Computed values

Y3Co in Pnma, (001) surface, 6.2 Å film / r2SCAN / electronic density of states near the Fermi level (within about 0.2 eV): 1.169 states/eV per atom
Hf2TaNbGe2 in Immm, no. 71, (100) face, 7.6 Å film / HSE06 / theoretical band gap: 0.00 eV
HfMnIrRh in F-43m, no. 216, (110) face, 6.6 Å film / HSE06 / electronic density of states near the Fermi level (within about 0.2 eV): 0.311 states/eV per atom / highest spin moment of any atom: 4.444 μ_B
Pb5Sn2S5Se2 in Cm, Al substituting for Pb (site 1 of 5), 1 in 15 / r2SCAN / length of lattice vector a: 7.336 Å / b: 4.229 Å / c-axis lattice parameter: 24.05 Å / avg. dopant–NN distance (6 neighbors): 2.583 Å / change in cell volume per atom: -1.171 %
TaWMoP3 in R3, Zr substituting for Ta, 1 in 4 / r2SCAN+SOC / electronic density of states near the Fermi level (within about 0.4 eV): 0.436 states/eV per atom
MgZrNi2 in Amm2, no. 38, (010) face, 6.7 Å film / LDA / electron work function: 3.92 eV
AlB2P2As in P21, no. 4, neutral V_P defect (next to 4 B), 48-atom cell, from the pure elements / HSE06 (remark: doubtful: it includes the strain energy of another functional's geometry) / formation enthalpy: 5.21 eV
SrV2P4O14 in P-1, As substituting for P (site 1 of 2), 1 in 8 / r2SCAN (remark: doubtful: it includes the strain energy of another functional's geometry) / substitution energy E_sub: 3.88 eV